First-principles data

a-La0.6Dy0.4O1.5/4H-SiC by r2SCAN with hybrid band edges (remark: a learned potential made the glass; this method failed a lab check: barrier for electrons; 4f levels left out) → CBO (La0.6Dy0.4O1.5 relative to 4H-SiC) 0.154 eV
GaAs/In0.1875Ga0.8125As on GaP0.625Sb0.375(001) by HSE06 + SOC → CBO (In0.1875Ga0.8125As relative to GaAs) -0.180 eV, VBO (GaAs relative to In0.1875Ga0.8125As) -0.024 eV, theoretical bandgap of GaAs 1.215 eV, theoretical bandgap of In0.1875Ga0.8125As 1.011 eV
P-31m PbSb2O6(10-11) on P61 In2Se3(10-10) by r2SCAN+rVV10 → work per unit area to separate the interface into two free surfaces 0.75 J m-2, minimum distance across the interface d_min 2.09 Å, interface dipole -0.09 eV
body-centered cubic W(110)/cubic YMg(110) by r2SCAN+rVV10 → work per unit area to separate the interface into two free surfaces 3.22 J m-2, minimum distance across the interface d_min 2.81 Å, work function difference (W minus YMg) 1.29 eV
CdS/ZnS0.25Se0.0625Te0.6875, (110) orientation, at the in-plane lattice constant of InP by HSE06 + SOC → CBO (ZnS0.25Se0.0625Te0.6875 relative to CdS) 0.861 eV, VBO (CdS relative to ZnS0.25Se0.0625Te0.6875) -1.125 eV, theoretical bandgap of CdS 2.087 eV, theoretical bandgap of ZnS0.25Se0.0625Te0.6875 1.823 eV
PtSe2 on Sb2Te3 by HSE06 with r2SCAN's spin-orbit shift → theoretical bandgap of Sb2Te3 0.718 eV, theoretical bandgap of PtSe2 1.741 eV
BiMo on amorphous Al2O3 by r2SCAN with HSE06 band edges (remark: a learned potential made the glass; doubtful) → Schottky barrier height for holes 4.028 eV
AlxGa1−xN (x = 0.25)/AlxGa1−xN (x = 0.6875), (0001) orientation, at the in-plane lattice constant of GaN by HSE06 + SOC → CBO (Al0.6875Ga0.3125N relative to Al0.25Ga0.75N) 0.545 eV, theoretical bandgap of Al0.25Ga0.75N 3.683 eV, theoretical bandgap of Al0.6875Ga0.3125N 4.447 eV